With r²SCAN, we obtain for an O atom (bonded to 1 In and 2 Ga; 3.15 Å from the defect) at an O vacancy holding two H (charge +2; as one H on metal and a hydroxyl; the missing O was bonded to 1 In, 1 Ga and 1 Zn; nearest metals Ga at 1.8 Å, In at 2.1 Å, Zn at 2.6 Å, Ga at 3.1 Å and Zn at 3.8 Å) in low-density a-InGaZnO₄ model with ρ = 4.75 g·cm⁻³ (remark: such values missed their lab check; a learned potential made the glass) an electric quadrupole coupling constant C_Q of the O-17 nucleus of 3.64 MHz and an electric-field-gradient (EFG) asymmetry η of 0.72.
Calculations on the recoil ejection of N from the surface of clean (10-10) surface of AlN (kick 25° from the outward normal at a random open azimuth to the N atom, which has 3 N-Al bonds to the surface and is outermost, 0.93 nm² cell at 0 K, one trajectory after a recoil of 10.47 eV) with r2SCAN molecular dynamics yield a maximum attractive force on the departing N atom of 5.89 eV/Å, a N rise at F_max of 1.06 Å, an ejection angle from the surface normal as the N clears the surface of 27 deg, a parallel kinetic energy E_∥ of N on clearing the surface of 0.20 eV, a slab kinetic energy as the N atom clears the surface of 0.60 eV and a maximum substrate atom displacement at the moment of N escape of 0.55 Å.
Calculations on the gas-phase dissociative electron attachment e⁻ + SeMe(SiH3) → SeMe⁻ + SiH3 with ωB97M-V//ωB97X-D3(BJ) (remark: not checked against measurements) yield a 0 K thermochemical limit for the reaction of 1.45 eV.
Calculations on C1 (CaF2-type) CoSi₂ with Mo substituted on Co sites at the Σ11 (113)[1-10] symmetric tilt grain boundary (Co substitutional site, 1.0 Å off the boundary plane, 1 solute/0.94 nm²) with r²SCAN (remark: not checked against measurements; the solute relaxes over 1 Å off that site) yield an E_seg vs. substitutional solute in bulk CoSi₂ (E_seg < 0: segregation favored) of -1.62 eV.
Calculations on the reaction N-H* + SiH3Cl → N-SiH3* + HCl on amorphous Si₂N₂O surface terminated with 1.7 NH₂, 3.4 OH and 3.4 NH groups per nm² (A = 1.18 nm² per cell) with optB88-vdW//r2SCAN+rVV10 (remark: not checked against measurements; its edge-sharing tetrahedra may be unusually reactive; one patch of a glass that a learned potential made; the slab has a lower form) yield an overall reaction energy, separated reactants to separated products of 0.34 eV.
Calculations on an O atom (bonded to 3 In and 1 Zn; 2.82 Å from the defect) at an O vacancy (charge +2; the missing O was bonded to 3 In; nearest metals In at 2.2 Å, In at 2.4 Å, In at 2.6 Å, In at 3.2 Å and Zn at 3.3 Å) in a-InZnO (In:Zn = 2:1) with r²SCAN (remark: such values missed their lab check; a learned potential made the glass; the sign means little, as η is near 1) yield an electric quadrupole coupling constant C_Q of the O-17 nucleus of -2.64 MHz and an electric-field-gradient (EFG) asymmetry η of 0.94.
With r2SCAN+rVV10, we obtain for a free-standing (101) slab of polar orthorhombic (Pca21) HfO₂ with 8 cation layers (polarization axis c, +3% applied biaxial strain, 1 OH⁻ bound to the positively poled surface and as many H⁺ to the negatively poled one per 39 Å² cell) (remark: not checked against measurements) an interlayer spacing between cation layers 7 and 8 (numbered from the positively polarized surface) of 1.538 Å.
Calculations on one He atom in non-crystalline Al₂SiO₅ (single-cell bottleneck in a ring containing 2 aluminum, 3 silicon and 5 oxygen atoms, center-to-nearest-atom distance 1.67 Å in the pristine glass, closest approach 2.08 Å between He and O) with r2SCAN+rVV10 (remark: not checked against measurements; a learned potential made the glass) yield an E_TS − E_gas for permeation (TS: highest point of the easiest path through the glass, gas: free-gas reference state) of 0.92 eV, an activation energy for diffusion, from the most stable site to the top of the easiest path through the glass of 0.88 eV and a zero-point energy correction to the permeation barrier of 0.07 eV.
Calculations on the gas-phase proton-transfer reaction Zn(CH₃)₂ + HCOOH → Zn(HCOO)(CH₃) + CH₄ with r2SCAN-D4//ωB97X-D3(BJ) (remark: the same calculation in ωB97M-V missed its lab check on activation energies) yield an enthalpic barrier at 298 K from infinitely separated reactants along the singlet reaction path of -14.5 kJ mol⁻¹.
Calculations on the gas-phase dissociative electron attachment e⁻ + Cr(CO)4 → Cr(CO)3⁻ + CO with PBE0-D3(BJ)//ωB97X-D3(BJ) (remark: not checked against measurements; the double hybrid and the other functionals disagree; a ground state's spin is unsure) yield a 0 K thermochemical limit for the reaction of 0.11 eV.
With PBEsol on HSE06 geometries, we obtain for Au on Si's site in α-quartz SiO2 [P3221] (charge +1, spin 1, about C1 symmetry, nucleus: Au with 4 O at 1.87 to 1.89 Å, part of the defect and with the most spin) a net unpaired spin inside the atomic Voronoi polyhedron of 0.392 electrons.
Calculations on the 12 In atoms in a-InZnO (In:Zn = 1:5) (melt-quench model no. 1, without defects) with r²SCAN (remark: not checked against measurements; a learned potential made the glass) yield a mean initial-state In 1s BE shift of the 8 atoms with 5 O nearest neighbors (vs. the overall In mean) of 0.09 eV and a mean initial-state In 1s BE shift of the 4 atoms with 6 O nearest neighbors (vs. the overall In mean) of -0.17 eV.